Relaxed structures from a DFT study of As on Ga's site near the interface of pseudomorphic In0.5Ga0.5As on InP(001)

They can include metastable forms and reference structures, such as a clean host or a free molecule. Learned potentials proposed many of the starting structures, and made any amorphous part.

A periodic cell (As57Ga23In72P40, charge -2), relaxed in r2SCAN:
192
Lattice="11.8138 0 0 0 11.8138 0 0 0 35.5036" pbc="T T T"
As 10.294 7.475 0.747
As 7.443 10.256 0.748
As 4.382 1.572 0.752
As 10.286 1.574 0.759
As 1.538 4.345 0.751
As 7.446 4.342 0.759
As 4.38 7.482 0.759
As 1.539 10.249 0.759
In 0.007 0.007 2.205
In 5.912 0.006 2.204
Ga 2.961 2.959 2.224
Ga 8.868 2.959 2.24
In 0.011 5.913 2.204
In 5.917 5.915 2.207
Ga 2.96 8.866 2.24
Ga 8.871 8.867 2.209
As 1.614 1.473 3.665
As 7.515 1.464 3.676
As 4.309 4.447 3.665
As 10.224 4.453 3.675
As 1.612 7.372 3.68
As 7.527 7.391 3.653
As 10.221 10.341 3.658
As 4.31 10.36 3.677
In 0.017 2.961 5.136
In 5.909 2.961 5.134
Ga 8.873 5.936 5.139
In 0.008 8.866 5.143
In 5.922 8.866 5.129
Ga 8.87 11.795 5.14
Ga 2.955 0.011 5.157
Ga 2.967 5.904 5.159
As 10.249 1.443 6.563
As 4.321 1.481 6.604
As 1.599 4.441 6.612
As 7.498 4.473 6.561
As 4.344 7.378 6.588
As 10.242 7.386 6.614
As 1.6 10.347 6.601
As 7.5 10.344 6.606
Ga 8.872 2.96 7.955
Ga 2.976 8.855 8.05
In 5.909 0.008 8.098
Ga 2.96 2.957 8.08
In 0.033 5.931 8.122
In 5.92 5.915 8.1
Ga 8.867 8.863 8.075
In 0.005 11.804 8.102
As 7.499 1.582 9.449
As 10.242 4.347 9.449
As 1.609 1.476 9.548
As 4.318 4.429 9.545
As 1.629 7.438 9.546
As 4.328 10.313 9.536
As 10.206 10.335 9.548
As 7.53 7.377 9.554
Ga 8.832 0.105 10.906
Ga 8.881 5.772 10.927
In 0.011 2.957 11.029
In 5.902 2.95 11.03
Ga 2.968 5.931 11.007
In 5.926 8.85 11.047
Ga 2.959 11.784 11.013
In 11.763 8.844 11.06
As 10.289 7.142 12.327
As 7.435 10.553 12.354
As 4.319 1.449 12.48
As 10.222 1.465 12.464
As 1.617 4.441 12.476
As 7.475 4.441 12.487
As 4.358 7.35 12.517
As 1.575 10.34 12.485
As 9.336 9.361 13.411
Ga 2.983 2.967 13.91
Ga 8.862 2.953 13.906
Ga 2.96 8.858 13.911
In 5.878 0.013 14.028
In 11.802 5.843 13.982
In 11.788 11.808 13.99
In 6.026 5.995 14.087
As 7.729 7.537 15.339
As 1.632 1.515 15.397
As 7.5 1.528 15.439
As 4.326 4.439 15.398
As 10.182 4.377 15.447
As 1.568 7.418 15.4
As 4.321 10.257 15.447
As 10.215 10.459 15.568
Ga 2.944 5.917 16.832
Ga 8.733 5.895 16.831
Ga 2.948 11.795 16.833
In 0 2.931 16.9
In 5.882 2.974 16.924
In 5.987 8.741 16.855
In 11.762 8.842 16.924
Ga 8.823 0.069 16.955
As 4.351 1.366 18.339
As 1.529 4.531 18.329
As 10.232 7.24 18.34
As 4.355 7.291 18.34
As 1.526 10.421 18.334
As 10.27 1.427 18.408
As 7.434 4.49 18.4
As 7.399 10.423 18.354
In 2.939 2.952 19.878
In 5.88 5.9 19.94
In 11.799 5.908 19.935
In 2.943 8.858 19.888
In 8.852 8.857 19.873
In 11.809 11.802 19.941
In 8.846 2.959 19.966
In 5.882 11.801 19.952
P 1.462 1.498 21.406
P 7.357 1.474 21.435
P 4.418 4.397 21.411
P 10.344 4.427 21.44
P 1.462 7.4 21.407
P 7.362 7.406 21.4
P 4.413 10.31 21.421
P 10.333 10.303 21.405
In 2.938 0.001 22.86
In 5.891 2.947 22.901
In 11.808 2.949 22.901
In 2.938 5.899 22.855
In 8.845 5.923 22.862
In 5.897 8.855 22.894
In 11.803 8.852 22.892
In 8.85 11.792 22.862
P 4.411 1.465 24.369
P 10.322 1.46 24.359
P 1.475 4.433 24.369
P 7.378 4.437 24.359
P 4.414 7.369 24.359
P 10.321 7.38 24.37
P 1.468 10.341 24.361
P 7.379 10.331 24.37
In 2.945 2.951 25.835
In 8.852 2.952 25.822
In 5.898 5.905 25.828
In 11.805 5.905 25.829
In 2.946 8.858 25.824
In 8.852 8.858 25.839
In 5.899 11.81 25.829
In 11.804 11.811 25.83
P 1.467 1.473 27.311
P 7.376 1.475 27.307
P 4.426 4.429 27.312
P 10.331 4.427 27.308
P 1.469 7.382 27.308
P 7.374 7.378 27.313
P 4.425 10.334 27.308
P 10.332 10.337 27.315
In 2.95 -0.001 28.78
In 8.856 0.003 28.782
In 5.904 2.953 28.779
In 11.809 2.954 28.779
In 2.95 5.908 28.78
In 8.857 5.905 28.781
In 5.903 8.861 28.78
In 11.811 8.86 28.78
P 4.422 1.485 30.255
P 10.329 1.486 30.256
P 1.48 4.422 30.255
P 7.387 4.422 30.255
P 4.422 7.392 30.255
P 10.329 7.391 30.256
P 1.48 10.329 30.256
P 7.386 10.33 30.256
In 0.001 0.003 31.71
In 5.907 0.003 31.711
In 8.861 2.957 31.749
In 0.001 5.909 31.711
In 5.907 5.91 31.71
In 2.955 8.863 31.75
In 2.954 2.956 31.753
In 8.861 8.863 31.752
P 1.472 1.455 33.205
P 7.379 1.459 33.2
P 4.439 4.457 33.204
P 10.345 4.454 33.202
P 1.475 7.363 33.201
P 7.379 7.362 33.204
P 4.437 10.362 33.202
P 10.345 10.364 33.204
In 2.957 0.003 34.713
In 8.864 0.01 34.709
In 0.003 2.958 34.661
In 5.913 2.959 34.66
In 2.959 5.914 34.712
In 8.865 5.908 34.711
In 0.008 8.866 34.657
In 5.91 8.866 34.66

A periodic cell (As57Ga23In72P40, charge -1, net moment 1 μB), relaxed in r2SCAN:
192
Lattice="11.8138 0 0 0 11.8138 0 0 0 35.5036" pbc="T T T"
As 4.377 1.565 0.756
As 10.282 1.566 0.762
As 1.534 4.334 0.757
As 7.442 4.332 0.761
As 4.376 7.473 0.762
As 10.287 7.468 0.753
As 1.535 10.239 0.761
As 7.44 10.243 0.755
Ga 2.956 2.948 2.228
Ga 8.862 2.949 2.239
In 0.004 5.902 2.203
In 5.91 5.902 2.203
Ga 2.955 8.855 2.239
Ga 8.866 8.855 2.22
In 0.001 11.808 2.203
In 5.907 11.809 2.202
As 1.609 1.456 3.67
As 7.511 1.452 3.679
As 4.306 4.438 3.671
As 10.217 4.442 3.679
As 1.606 7.36 3.681
As 7.519 7.37 3.664
As 4.307 10.349 3.68
As 10.216 10.335 3.668
In 0.009 2.945 5.132
In 5.905 2.946 5.132
Ga 8.868 5.916 5.149
In 0.004 8.853 5.139
In 5.918 8.854 5.128
Ga 8.863 11.79 5.146
Ga 2.96 5.895 5.158
Ga 2.953 11.811 5.159
As 10.24 1.44 6.578
As 4.318 1.469 6.609
As 1.595 4.422 6.609
As 7.494 4.445 6.579
As 4.336 7.37 6.593
As 10.233 7.377 6.617
As 1.594 10.333 6.606
As 7.496 10.329 6.611
Ga 8.871 2.945 7.987
Ga 2.955 2.944 8.078
In 0.019 5.906 8.102
In 5.912 5.901 8.095
Ga 2.977 8.853 8.05
Ga 8.865 8.856 8.077
In 0 11.794 8.1
In 5.904 11.805 8.096
As 1.603 1.466 9.547
As 7.495 1.544 9.475
As 4.314 4.414 9.546
As 10.235 4.35 9.475
As 1.636 7.397 9.524
As 7.521 7.368 9.549
As 4.321 10.307 9.547
As 10.211 10.321 9.557
Ga 8.841 0.079 10.933
Ga 8.865 5.786 10.94
In 0.008 2.942 11.028
In 5.902 2.943 11.032
Ga 2.971 5.913 11.011
In -0.001 8.816 11.021
In 5.91 8.822 11.037
Ga 2.95 11.784 11.017
As 10.281 7.172 12.347
As 7.412 10.513 12.381
As 4.314 1.446 12.482
As 10.224 1.459 12.477
As 1.605 4.436 12.475
As 7.471 4.438 12.489
As 4.34 7.344 12.518
As 1.567 10.34 12.488
As 9.441 9.445 13.354
Ga 2.985 2.974 13.91
Ga 8.861 2.958 13.908
Ga 2.955 8.863 13.913
In 0.009 0.025 14.014
In 5.867 0.018 14.044
In 11.808 5.851 13.989
In 6.007 5.983 14.078
As 7.698 7.542 15.31
As 1.64 1.539 15.418
As 7.498 1.535 15.434
As 4.321 4.437 15.402
As 10.182 4.389 15.441
As 1.575 7.419 15.4
As 4.309 10.263 15.45
As 10.222 10.449 15.563
Ga 2.948 5.923 16.837
Ga 8.761 5.938 16.81
Ga 2.955 11.806 16.846
Ga 8.815 0.078 16.948
In 5.886 2.982 16.926
In 11.812 2.955 16.914
In 5.989 8.76 16.855
In 11.787 8.842 16.934
As 4.357 1.38 18.341
As 1.534 4.545 18.334
As 4.362 7.3 18.33
As 10.238 7.26 18.336
As 1.529 10.438 18.337
As 7.405 10.432 18.348
As 10.272 1.428 18.396
As 7.441 4.528 18.364
In 2.943 2.963 19.886
In 8.851 2.987 19.939
In 5.888 5.913 19.937
In 11.803 5.921 19.939
In 2.955 8.871 19.887
In 8.855 8.871 19.88
In 5.891 0.002 19.953
In 11.81 0.001 19.95
P 1.465 1.508 21.404
P 7.367 1.501 21.413
P 4.425 4.41 21.403
P 10.345 4.435 21.427
P 1.468 7.416 21.398
P 7.367 7.416 21.395
P 4.422 10.322 21.414
P 10.336 10.315 21.403
In 2.943 0.01 22.861
In 8.853 0.001 22.857
In 5.897 2.959 22.898
In 11.81 2.961 22.901
In 2.945 5.912 22.852
In 8.848 5.93 22.861
In 5.902 8.865 22.894
In 11.81 8.864 22.893
P 4.417 1.475 24.361
P 10.326 1.472 24.355
P 1.479 4.444 24.36
P 7.383 4.446 24.354
P 4.418 7.379 24.354
P 10.327 7.388 24.362
P 1.474 10.35 24.357
P 7.384 10.347 24.359
In 5.902 0.004 25.828
In 11.807 0.004 25.829
In 2.949 2.96 25.831
In 8.854 2.959 25.824
In 5.9 5.912 25.828
In 11.808 5.912 25.828
In 2.948 8.864 25.825
In 8.855 8.868 25.833
P 1.471 1.48 27.306
P 7.379 1.48 27.305
P 4.428 4.434 27.308
P 10.334 4.433 27.305
P 1.472 7.387 27.305
P 7.378 7.386 27.306
P 4.428 10.339 27.305
P 10.335 10.342 27.31
In 2.95 0.002 28.779
In 8.856 0.004 28.781
In 5.904 2.956 28.779
In 11.81 2.956 28.778
In 2.949 5.91 28.78
In 8.857 5.909 28.779
In 5.903 8.863 28.779
In 11.811 8.863 28.779
P 4.422 1.486 30.254
P 10.33 1.486 30.255
P 1.48 4.423 30.254
P 7.387 4.423 30.254
P 4.423 7.392 30.254
P 10.329 7.392 30.255
P 1.481 10.33 30.255
P 7.387 10.33 30.255
In 5.905 0 31.71
In 11.812 0 31.71
In 8.859 2.954 31.75
In 5.905 5.907 31.71
In 11.812 5.907 31.71
In 2.952 8.861 31.75
In 2.952 2.954 31.752
In 8.858 8.861 31.752
P 1.47 1.451 33.206
P 7.378 1.453 33.203
P 4.437 4.453 33.206
P 10.343 4.451 33.204
P 1.472 7.359 33.204
P 7.377 7.358 33.206
P 4.436 10.359 33.205
P 10.344 10.36 33.206
In 8.86 0 34.711
In -0.001 2.951 34.66
In 5.908 2.952 34.659
In 2.954 5.906 34.713
In 8.86 5.902 34.711
In 0.003 8.858 34.658
In 5.906 8.858 34.66
In 2.953 11.81 34.713

A periodic cell (As57Ga23In72P40, charge -1, net moment 1 μB), relaxed in r2SCAN:
192
Lattice="11.8138 0 0 0 11.8138 0 0 0 35.5036" pbc="T T T"
As 4.368 1.566 0.756
As 10.275 1.566 0.76
As 1.526 4.334 0.757
As 7.434 4.333 0.759
As 4.369 7.474 0.76
As 10.276 7.47 0.753
As 1.527 10.241 0.759
As 7.433 10.241 0.758
Ga 2.945 2.947 2.231
Ga 8.851 2.946 2.237
In 5.9 5.902 2.202
In 11.805 5.901 2.201
Ga 2.946 8.856 2.237
Ga 8.853 8.85 2.227
In 5.896 11.808 2.201
In 11.804 11.807 2.203
As 1.595 1.454 3.672
As 7.498 1.452 3.675
As 4.294 4.439 3.671
As 10.204 4.439 3.675
As 1.592 7.361 3.674
As 7.503 7.365 3.672
As 4.295 10.349 3.678
As 10.203 10.335 3.668
In 5.893 2.946 5.132
In 11.805 2.943 5.132
In 5.9 8.855 5.134
In 11.808 8.854 5.138
Ga 8.844 11.786 5.144
Ga 2.942 5.897 5.151
Ga 8.852 5.903 5.153
Ga 2.94 11.808 5.16
As 10.221 1.436 6.574
As 4.304 1.469 6.605
As 1.581 4.421 6.602
As 7.482 4.43 6.59
As 4.303 7.375 6.592
As 10.218 7.374 6.605
As 1.58 10.331 6.61
As 7.481 10.328 6.611
Ga 8.847 2.912 8.006
Ga 2.939 2.943 8.073
In 5.89 5.907 8.076
In 11.811 5.901 8.088
Ga 8.853 8.845 8.073
Ga 2.952 8.851 8.069
In 5.883 11.803 8.096
In 11.791 11.792 8.098
As 1.577 1.473 9.54
As 7.486 1.497 9.505
As 10.218 4.345 9.462
As 4.299 4.422 9.531
As 1.59 7.393 9.538
As 7.463 7.398 9.527
As 10.175 10.338 9.548
As 4.301 10.309 9.552
Ga 8.826 5.814 10.86
In 5.884 2.934 11.006
In 11.807 2.949 11.03
Ga 2.961 5.916 11.001
In 11.773 8.851 11.007
Ga 2.932 11.796 11.002
Ga 8.739 11.79 11.02
In 5.994 8.975 11.081
As 10.255 7.157 12.293
As 7.5 4.422 12.441
As 4.341 7.408 12.439
As 4.322 1.429 12.471
As 10.195 1.454 12.451
As 1.628 4.418 12.47
As 1.556 10.332 12.485
As 7.681 10.256 12.581
Ga 2.986 2.936 13.903
Ga 8.867 2.948 13.917
In 0.011 5.873 13.946
In 5.92 5.918 13.908
Ga 2.96 8.853 13.916
In 5.998 11.757 13.855
In 11.783 0.012 13.97
As 9.556 8.237 14.53
As 1.611 1.508 15.402
As 7.463 1.538 15.395
As 4.315 4.432 15.392
As 10.213 4.395 15.416
As 1.578 7.43 15.398
As 4.328 10.342 15.363
As 7.49 7.324 15.518
As 10.204 10.48 15.581
Ga 2.968 0.001 16.823
Ga 2.96 5.943 16.815
Ga 8.828 0.159 16.916
In 0.019 2.964 16.904
In 5.888 2.977 16.902
Ga 8.851 5.834 16.917
In 5.913 8.937 16.903
In 11.806 8.897 16.924
As 4.364 1.385 18.33
As 1.561 4.555 18.323
As 4.394 7.307 18.314
As 10.276 7.283 18.34
As 1.582 10.439 18.35
As 10.294 1.448 18.402
As 7.438 4.478 18.401
As 7.466 10.477 18.352
In 0.024 0.001 19.937
In 5.904 0.016 19.947
In 2.956 2.967 19.882
In 0.015 5.923 19.939
In 5.907 5.921 19.942
In 2.987 8.869 19.897
In 8.872 8.867 19.888
In 8.875 2.971 19.975
P 1.478 1.516 21.401
P 7.376 1.495 21.43
P 4.437 4.418 21.4
P 10.365 4.446 21.434
P 1.49 7.418 21.399
P 7.379 7.423 21.4
P 4.448 10.329 21.416
P 10.355 10.323 21.397
In 2.957 0.015 22.857
In 0.011 2.963 22.905
In 5.907 2.967 22.901
In 2.958 5.914 22.858
In 8.864 5.937 22.866
In 0.011 8.87 22.89
In 5.916 8.872 22.904
In 8.869 11.809 22.864
P 4.427 1.48 24.361
P 10.337 1.476 24.356
P 1.491 4.448 24.363
P 7.394 4.452 24.355
P 4.429 7.384 24.357
P 10.342 7.396 24.362
P 7.398 10.348 24.367
P 1.488 10.356 24.354
In 0.004 0.006 25.83
In 5.91 0.008 25.83
In 2.958 2.961 25.836
In 8.863 2.962 25.825
In 0.003 5.915 25.83
In 5.91 5.915 25.831
In 2.956 8.868 25.827
In 8.868 8.869 25.84
P 1.478 1.482 27.308
P 7.385 1.485 27.305
P 4.436 4.438 27.309
P 10.34 4.437 27.304
P 1.478 7.392 27.306
P 7.386 7.389 27.309
P 4.434 10.344 27.305
P 10.344 10.347 27.312
In 2.954 0.004 28.782
In 8.86 0.007 28.782
In 0 2.958 28.78
In 5.908 2.958 28.781
In 2.954 5.912 28.782
In 8.861 5.909 28.783
In 0.002 8.864 28.783
In 5.907 8.865 28.78
P 4.425 1.488 30.255
P 10.331 1.489 30.255
P 1.482 4.426 30.254
P 7.39 4.425 30.256
P 4.425 7.396 30.254
P 10.332 7.395 30.255
P 1.484 10.333 30.256
P 7.389 10.333 30.254
In 5.904 0.001 31.711
In 11.811 0.001 31.711
In 5.904 5.908 31.71
In 11.812 5.907 31.712
In 2.951 2.955 31.752
In 8.858 2.954 31.753
In 2.952 8.861 31.753
In 8.858 8.861 31.752
P 1.467 1.454 33.205
P 7.375 1.453 33.205
P 4.433 4.455 33.205
P 10.341 4.453 33.204
P 1.469 7.36 33.205
P 7.374 7.36 33.204
P 4.434 10.361 33.205
P 10.34 10.361 33.205
In 5.902 2.951 34.66
In 11.808 2.95 34.661
In 2.949 5.905 34.714
In 8.854 5.902 34.711
In 5.901 8.858 34.66
In 11.809 8.858 34.66
In 2.947 11.811 34.713
In 8.854 11.811 34.714

A periodic cell (As57Ga23In72P40), relaxed in r2SCAN:
192
Lattice="11.8138 0 0 0 11.8138 0 0 0 35.5036" pbc="T T T"
As 4.382 1.561 0.761
As 10.29 1.561 0.763
As 1.542 4.327 0.762
As 7.449 4.328 0.761
As 4.383 7.468 0.762
As 10.29 7.466 0.762
As 1.541 10.234 0.761
As 7.449 10.233 0.762
Ga 2.962 2.943 2.235
Ga 8.87 2.945 2.236
In 0.01 5.896 2.201
In 5.917 5.897 2.2
Ga 8.87 8.848 2.235
Ga 2.962 8.85 2.235
In 0.009 11.803 2.2
In 5.916 11.804 2.197
As 1.614 1.446 3.679
As 7.52 1.447 3.676
As 4.317 4.435 3.678
As 10.223 4.436 3.681
As 1.614 7.353 3.68
As 7.521 7.353 3.68
As 4.316 10.342 3.677
As 10.225 10.337 3.679
In 0.011 2.938 5.131
In 5.919 2.94 5.128
In 0.013 8.843 5.136
In 5.916 8.846 5.129
Ga 8.871 11.797 5.149
Ga 2.968 5.893 5.157
Ga 8.876 5.896 5.16
Ga 2.966 11.799 5.157
As 10.239 1.448 6.599
As 4.332 1.463 6.608
As 1.604 4.413 6.602
As 7.51 4.412 6.604
As 4.333 7.37 6.609
As 10.235 7.374 6.616
As 1.611 10.317 6.609
As 7.504 10.324 6.602
Ga 8.878 2.928 8.05
Ga 2.969 2.941 8.064
In 0.02 5.89 8.08
In 5.932 5.899 8.08
Ga 2.971 8.842 8.076
Ga 8.864 8.857 8.071
In 0.013 11.785 8.078
In 5.917 11.795 8.081
As 1.611 1.458 9.526
As 7.514 1.465 9.536
As 4.333 4.411 9.529
As 10.239 4.383 9.509
As 7.551 7.349 9.54
As 1.606 7.38 9.539
As 10.26 10.289 9.543
As 4.341 10.308 9.556
Ga 8.936 0.007 10.956
In 0.027 2.943 10.995
In 5.926 2.948 11.012
Ga 2.96 5.888 10.977
Ga 8.996 5.915 11.01
In 5.931 8.786 11.003
Ga 2.945 11.783 10.992
In 11.744 8.715 11.07
As 4.266 1.5 12.443
As 7.529 4.449 12.438
As 1.561 10.304 12.432
As 7.453 10.427 12.423
As 10.22 1.489 12.467
As 1.584 4.454 12.46
As 4.295 7.372 12.473
As 10.049 7.45 12.565
In 11.738 5.961 13.829
In 0.015 0.01 13.896
Ga 2.93 2.982 13.906
Ga 8.84 2.971 13.926
In 5.911 5.897 13.903
Ga 2.932 8.878 13.922
In 5.839 0.073 13.953
As 8.028 9.687 14.733
As 1.59 1.503 15.398
As 7.5 1.519 15.416
As 4.311 4.419 15.399
As 10.251 4.402 15.375
As 1.573 7.38 15.354
As 4.3 10.31 15.409
As 7.492 7.371 15.457
As 10.248 10.398 15.499
Ga 2.941 -0.001 16.828
Ga 2.931 5.914 16.815
Ga 8.934 5.868 16.849
Ga 8.875 0.094 16.929
In 0.007 2.966 16.898
In 5.896 2.965 16.909
In 0.019 8.789 16.913
In 5.856 8.844 16.967
As 4.35 1.382 18.324
As 1.54 4.539 18.326
As 7.436 4.558 18.32
As 1.506 10.449 18.312
As 7.435 10.456 18.341
As 10.283 1.456 18.392
As 4.301 7.277 18.361
As 10.259 7.289 18.358
In 5.89 0.015 19.945
In 2.948 2.962 19.888
In 8.836 3.005 19.924
In 0.003 5.91 19.947
In 5.891 5.923 19.942
In 2.913 8.884 19.902
In 8.839 8.886 19.904
In 11.805 0.012 19.952
P 1.469 1.51 21.396
P 7.363 1.515 21.398
P 4.432 4.412 21.393
P 10.34 4.434 21.415
P 1.455 7.415 21.407
P 7.365 7.417 21.396
P 4.419 10.325 21.393
P 10.338 10.323 21.4
In 2.946 0.011 22.861
In 8.851 0.013 22.855
In 5.897 2.963 22.903
In 11.808 2.96 22.899
In 2.95 5.914 22.855
In 8.851 5.928 22.867
In 5.893 8.871 22.894
In 11.802 8.868 22.907
P 10.326 1.475 24.35
P 1.479 4.445 24.349
P 4.419 7.382 24.35
P 7.381 10.353 24.346
P 4.418 1.476 24.355
P 7.384 4.447 24.352
P 10.322 7.388 24.362
P 1.477 10.352 24.352
In 5.902 0.006 25.83
In 11.808 0.006 25.831
In 2.947 2.961 25.832
In 8.856 2.96 25.829
In 5.902 5.914 25.831
In 11.81 5.912 25.83
In 2.949 8.866 25.829
In 8.85 8.873 25.833
P 1.472 1.48 27.303
P 7.381 1.48 27.301
P 4.43 4.434 27.303
P 10.337 4.433 27.302
P 1.473 7.386 27.302
P 7.378 7.388 27.304
P 4.43 10.339 27.302
P 10.335 10.342 27.304
In 2.952 0.002 28.781
In 8.858 0.004 28.783
In 5.906 2.956 28.78
In 11.812 2.956 28.781
In 2.952 5.909 28.782
In 8.859 5.91 28.781
In 5.904 8.863 28.782
In 11.811 8.862 28.78
P 4.426 1.484 30.253
P 10.333 1.485 30.255
P 1.484 4.421 30.253
P 7.391 4.421 30.252
P 4.425 7.391 30.254
P 10.333 7.391 30.253
P 1.484 10.328 30.253
P 7.391 10.329 30.254
In 0.002 5.905 31.711
In 5.909 5.905 31.711
In 0.002 11.812 31.711
In 5.908 11.812 31.711
In 2.955 2.951 31.752
In 8.862 2.952 31.753
In 2.955 8.859 31.753
In 8.862 8.859 31.752
P 1.475 1.448 33.206
P 7.382 1.448 33.206
P 4.441 4.449 33.206
P 10.348 4.449 33.206
P 1.475 7.355 33.207
P 7.382 7.355 33.206
P 4.441 10.356 33.206
P 10.348 10.356 33.206
In 0.005 2.947 34.66
In 5.912 2.948 34.66
In 2.959 5.901 34.714
In 8.866 5.901 34.713
In 0.005 8.854 34.66
In 5.912 8.855 34.66
In 2.958 11.808 34.713
In 8.866 11.808 34.714

A periodic cell (As57Ga23In72P40, charge +1, net moment 1 μB), relaxed in r2SCAN:
192
Lattice="11.8138 0 0 0 11.8138 0 0 0 35.5036" pbc="T T T"
As 4.372 1.568 0.76
As 10.279 1.568 0.761
As 1.532 4.333 0.76
As 7.439 4.333 0.761
As 4.372 7.475 0.761
As 10.28 7.474 0.76
As 1.532 10.24 0.761
As 7.438 10.241 0.76
Ga 2.952 2.95 2.228
Ga 8.859 2.951 2.23
In 5.905 5.904 2.191
In 11.813 5.904 2.192
Ga 2.952 8.858 2.23
Ga 8.859 8.857 2.226
In 5.905 11.811 2.192
In 11.813 11.811 2.191
As 1.601 1.455 3.677
As 7.507 1.455 3.678
As 4.303 4.446 3.676
As 10.21 4.446 3.678
As 1.601 7.362 3.678
As 7.508 7.363 3.675
As 4.303 10.354 3.678
As 10.21 10.351 3.675
In 0 2.95 5.118
In 5.904 2.951 5.118
Ga 2.952 5.903 5.149
Ga 8.858 5.906 5.146
In -0.001 8.858 5.118
In 5.905 8.857 5.118
Ga 2.952 11.812 5.149
Ga 8.859 11.808 5.145
As 4.316 1.477 6.605
As 10.225 1.471 6.6
As 1.587 4.424 6.605
As 7.493 4.428 6.601
As 4.317 7.382 6.604
As 10.224 7.383 6.604
As 1.587 10.332 6.604
As 7.493 10.331 6.604
Ga 8.858 2.948 8.042
Ga 2.952 2.951 8.057
In -0.001 5.905 8.068
In 5.902 5.902 8.069
Ga 2.953 8.857 8.053
Ga 8.859 8.857 8.051
In 0.001 11.813 8.07
In 5.905 11.81 8.068
As 1.596 1.479 9.536
As 7.496 1.489 9.528
As 4.308 4.422 9.536
As 10.222 4.409 9.525
As 1.597 7.384 9.533
As 7.504 7.386 9.534
As 4.308 10.331 9.534
As 10.214 10.328 9.535
Ga 2.953 -0.001 10.987
Ga 8.882 0.029 10.965
In 0.004 2.95 11.005
In 5.901 2.951 11.004
Ga 2.95 5.902 10.987
Ga 8.837 5.869 10.961
In 5.887 8.835 10.992
In 0.017 8.877 10.992
As 10.286 7.288 12.428
As 7.431 10.423 12.433
As 4.311 1.464 12.465
As 10.223 1.467 12.473
As 1.593 4.437 12.464
As 7.494 4.435 12.472
As 4.308 7.366 12.473
As 1.593 10.35 12.473
In 0.009 0.01 13.95
Ga 2.953 2.952 13.902
Ga 8.859 2.952 13.912
In 5.895 5.894 13.948
Ga 2.951 8.859 13.911
As 8.861 8.861 13.917
In 5.869 0.035 14.006
In 0.035 5.868 14.003
As 1.6 1.509 15.409
As 7.501 1.523 15.414
As 4.304 4.397 15.41
As 10.217 4.382 15.413
As 1.612 7.413 15.411
As 4.29 10.305 15.411
As 7.487 7.388 15.465
As 10.231 10.336 15.471
Ga 2.945 0.003 16.848
Ga 2.958 5.902 16.848
Ga 8.816 0.035 16.882
In 0.007 2.946 16.928
In 5.897 2.959 16.928
Ga 8.903 5.875 16.877
In 0.023 8.82 16.949
In 5.881 8.9 16.949
As 4.359 1.374 18.335
As 10.274 1.376 18.343
As 1.545 4.531 18.335
As 7.445 4.532 18.339
As 4.367 7.277 18.336
As 1.538 10.442 18.337
As 10.272 7.277 18.357
As 7.447 10.442 18.358
In 2.952 2.952 19.903
In 8.858 2.955 19.91
In 2.952 8.86 19.901
In 8.859 8.859 19.919
In 5.895 0.008 19.964
In 0.01 5.897 19.964
In 5.907 5.909 19.96
In 11.811 11.81 19.961
P 1.468 1.5 21.397
P 7.375 1.502 21.401
P 4.436 4.405 21.396
P 10.343 4.405 21.401
P 1.473 7.407 21.399
P 7.374 7.406 21.404
P 4.431 10.312 21.399
P 10.343 10.312 21.404
In 2.95 0 22.866
In 8.857 0 22.868
In -0.001 2.95 22.908
In 5.905 2.955 22.908
In 2.954 5.905 22.865
In 8.86 5.905 22.869
In 0.001 8.857 22.909
In 5.903 8.861 22.909
P 4.422 1.468 24.351
P 10.329 1.467 24.353
P 1.482 4.437 24.351
P 7.388 4.437 24.353
P 4.423 7.374 24.353
P 10.331 7.374 24.353
P 1.481 10.344 24.353
P 7.387 10.345 24.353
In 5.904 0 25.835
In 2.952 2.952 25.834
In 8.859 2.952 25.835
In 0 5.904 25.835
In 5.906 5.906 25.836
In 2.952 8.859 25.835
In 8.859 8.859 25.834
In 11.812 11.812 25.836
P 1.474 1.475 27.302
P 7.38 1.475 27.303
P 4.43 4.428 27.303
P 10.337 4.428 27.303
P 1.474 7.382 27.303
P 7.381 7.382 27.303
P 4.43 10.336 27.303
P 10.336 10.335 27.303
In 5.905 2.952 28.782
In 11.812 2.951 28.782
In 2.952 5.905 28.783
In 8.859 5.905 28.783
In 5.905 8.859 28.782
In 11.812 8.858 28.782
In 2.952 11.812 28.783
In 8.858 11.812 28.783
P 4.423 1.483 30.253
P 10.33 1.482 30.253
P 1.481 4.42 30.253
P 7.388 4.42 30.253
P 4.423 7.39 30.253
P 10.33 7.39 30.254
P 1.481 10.327 30.253
P 7.388 10.327 30.254
In 5.905 5.905 31.709
In 11.812 5.904 31.709
In 5.905 11.812 31.709
In 11.812 11.811 31.709
In 2.952 2.951 31.751
In 8.859 2.951 31.75
In 2.952 8.858 31.75
In 8.859 8.858 31.751
P 1.469 1.45 33.206
P 7.376 1.451 33.206
P 4.435 4.452 33.206
P 10.342 4.451 33.206
P 1.469 7.357 33.206
P 7.376 7.357 33.206
P 4.434 10.358 33.206
P 10.342 10.358 33.206
In 5.905 2.951 34.655
In 11.812 2.951 34.655
In 2.952 5.905 34.709
In 8.859 5.904 34.709
In 5.905 8.858 34.655
In 11.812 8.858 34.655
In 2.952 11.811 34.709
In 8.859 11.812 34.709
